Crystal; Space group; Theory; Remark; Formation energy [eV/atom]
orthorhombic SrSbO2Cl; Cmcm; PBEsol; -; -2.2
cubic intermetallic CaMgAgGa; F-43m; PET-OMAD-S (machine-learned potential); -; -0.3
tetragonal K2CdGeO4; I-4; LDA; doubtful: it includes the strain energy of another functional's geometry; -1.8
antiperovskite Sr3SnO; Pm-3m; MACE-MPA-0 (machine-learned potential); -; -1.6